DFT results

When a single Ga dopant replacing a host atom 4.4 Å under the Ru(10-11) surface is calculated with rev-vdW-DF2, the height of the gallium atom over the uppermost atoms of the pristine surface is -4.36 Å, the Ga displacement from the ideal lattice site is 0.01 Å, the Ga–Ru nearest-neighbour distance is 2.67 Å, the AIM atomic charge q_Ga is 0.42 e and the greatest distance moved by a host atom is 0.06 Å.